DFT results

r2SCAN gives defect complex of an oxygen vacancy and an added nitrogen atom near the a-SiO2/a-InGaZnO4 heterointerface (0.3 Å into the amorphous SiO2 from interface 1) (remark: one site in one model; shallow levels aren't counted; includes a wider rearrangement of the stack) a lowest-formation-energy charge state with the Fermi level at the valence band edge of amorphous InGaZnO4 of 3 e and a q at EF = E_CBM of amorphous InGaZnO4 of -1 e.